First-principles data

r2SCAN run on cubic Zn3N2 finished: a = 9.716 Å [measured: a = 9.74 Å (cubic)]
PBEsol run on HfFeIr2Co2Ga2 (space group P-4m2, #115), neutral hafnium vacancy defect (Vac_Hf), 32-atom supercell finished: mean outward relaxation of the nearest neighbours around the defect = -0.066 Å, maximum displacement of a host atom from its unrelaxed position = 0.163 Å
TM run on Mg2CdZnSe4 (space group I-42m, #121), (100) face, 14.8 Å thick (remark: doubtful: it includes the strain energy of another functional's geometry) finished: surface energy σ = 1.13 J m⁻²
r2SCAN run on La4SbP2Se (space group P2/m), neutral Se-on-P antisite (site 1 of 2), 32-atom cell, from the pure elements finished: E_form = -0.97 eV
r2SCAN run on Mn2FePtNi8 (space group Cm, #8) finished: D(E) averaged from about 0.4 eV below to about 0.4 eV above EF = 0.513 states/eV per atom, spin polarisation near the Fermi level = -35.47 %, max. atomic spin moment ms = 3.693 Bohr magnetons
HSE06 run on hexagonal LaPO4, neutral phosphorus self-interstitial (P_i), 36-atom supercell finished: computed widest gap in the density of states around EF = 2.303 eV, computed electronic gap between occupied and empty levels = 2.303 eV, total magnetic moment per cell = 1 Bohr magnetons, max. atomic spin moment ms = 0.168 Bohr magnetons [measured: undoped LaPO4 (P21/c): band gap = 8.7 eV]
HISS run on Ru2Co (space group P-3m1, #164), (0001) face, 18.9 Å thick finished: total magnetic moment per atom = 1.39 μB per atom
r2SCAN run on Sc3ZrGe2C2 (space group P3m1, #156), titanium atom occupying a scandium lattice site (Ti_Sc) (site 1 of 3), site fraction 1/12 finished: a = 3.323 Å, lattice constant c = 13.71 Å, average nearest-neighbor distance at the 3-coordinate dopant site = 2.153 Å, atomic volume change ΔΩ/Ω0 = -1.332 %
PBEsol+D3 run on Al4NP2As (space group Pmm2), neutral P vacancy (site 2 of 2), 32-atom cell, from the pure elements (remark: doubtful: it includes the strain energy of another functional's geometry) finished: E_form = 3.33 eV
r2SCAN+SOC run on Nb4AuSiC2 (space group P-6m2, #187) finished: D(E) averaged from about 0.4 eV below to about 0.4 eV above EF = 0.462 states/eV per atom
HSE06 run on Fe2PdNi6 (space group C2/m, #12), (001) face, 14.3 Å thick finished: D(E) averaged from about 0.2 eV below to about 0.2 eV above EF = 0.360 states/eV per atom, spin polarisation near the Fermi level = -43.54 %, max. atomic spin moment ms = 3.452 Bohr magnetons
HISS run on SrPdGa2Si (space group C2) finished: D(E) averaged from about 0.4 eV below to about 0.4 eV above EF = 0.244 states/eV per atom
r2SCAN run on Fe4Pt2Pd2Ni, (100) film, about 11 Å thick (on the ordered crystal's own axes), with Mn for the outermost Pd finished: WF = 4.14 eV
HSE06+D3 run on In5GaSe3S3 (space group P3m1, #156), tellurium atom occupying a selenium lattice site (Te_Se) (site 3 of 3), 8.33% Te doping finished: a = 3.914 Å, lattice constant c = 25.26 Å, average nearest-neighbor distance at the 3-coordinate dopant site = 2.773 Å, atomic volume change ΔΩ/Ω0 = 1.040 %
GW (G₀W₀@r2SCAN) run on LiAlO2 (space group I41/amd, #141), (110) face, 6.9 Å thick (remark: doubtful) finished: computed band gap = 6.42 eV
r2SCAN run on Ir2Si (space group Fm-3m, #225) finished: ΔEf = -0.53 eV/atom
HSEsol+SOC run on La2AuP2O (space group C2/m, #12), (110) face, 4.0 Å thick finished: CBM depth below vacuum = 2.57 eV
r2SCAN run on Al6N2P3As (space group Cm), Sb substituting for N (site 1 of 2), 1 in 6 finished: a = 13.75 Å, b-axis length = 3.695 Å, lattice constant c = 8.717 Å, average nearest-neighbor distance at the 4-coordinate dopant site = 2.553 Å, atomic volume change ΔΩ/Ω0 = 5.972 %
PBEsol run on Cd2Hg2ZnSe5 (space group I-4m2, #119) finished: Hill-averaged shear modulus GH = 16.55 GPa, VRH-averaged elastic modulus E = 45.04 GPa, C11 = 80.27 GPa, C12 = 33.01 GPa, C13 = 47.93 GPa
PET-OMat-S (machine-learned potential) run on W2GeSi3 (space group P21/m, #11), antimony atom occupying a germanium lattice site (Sb_Ge), site fraction 1/4 finished: substitution energy = 1.61 eV
PBEsol run on Sr3In4Ga2 (space group C2/m), (010) surface, 9.7 Å film finished: D(E) averaged from about 0.2 eV below to about 0.2 eV above EF = 0.659 states/eV per atom
rMS-RPBEl run on WSe6ICl6 (space group P-1, #2), neutral selenium vacancy defect (Vac_Se) (site 3 of 3), 28-site supercell, all Δμ = 0 relative to the elemental phases (remark: doubtful: it includes the strain energy of another functional's geometry) finished: E_form = -0.16 eV
HSE06 run on YPd2Ge2 (space group I4/mmm, #139), (100) face, 6.3 Å thick (remark: doubtful: it includes the strain energy of another functional's geometry) finished: surface energy σ = 1.46 J m⁻²
PBEsol run on Ta4Ti3VFe4 (space group P2/m, #10) finished: cell volume per atom = 14.1 Å³/atom
MACE-MPA-0 (machine-learned potential) run on ScMo5 (space group Cmmm, #65) finished: lowest zone-center optical phonon frequency (negative if imaginary) = 154.8 cm-1
r2SCAN run on Ru2CoNi (space group R-3m), (11-20) surface, 5.2 Å film finished: total magnetic moment per atom = 0.98 μB per atom
r2SCAN run on Cd2ZnSe3 (space group Cmc21, #36), (110) face, 12.3 Å thick finished: IP = 6.02 eV
PBEsol run on TaW2Mo4 (space group I4mm), (110) surface, 8.9 Å film (remark: doubtful) finished: D(E) averaged from about 0.2 eV below to about 0.2 eV above EF = 0.786 states/eV per atom
EAM (force field) run on Ta3W3Mo (space group R3m, #160) finished: lowest zone-center optical phonon frequency (negative if imaginary) = 108.7 cm-1
HSE06 run on SrPdIn (space group Pnma, #62), cadmium atom occupying a palladium lattice site (Cd_Pd), site fraction 1/8 finished: D(E) averaged from about 0.4 eV below to about 0.4 eV above EF = 0.409 states/eV per atom
r2SCAN run on FrRbK2Cl4 (space group P2/m, #10) finished: a = 8.052 Å, b-axis length = 4.630 Å, lattice constant c = 8.135 Å, volumetric mass density = 3.063 g cm⁻³, average nearest-neighbor distance ⟨dNN⟩ = 3.220 Å, conventional unit cell angle β = 109.2 degrees
r2SCAN+D3(BJ) run on MoSSe (space group Pmma, #51), 2D slab, 2L finished: IP = 5.43 eV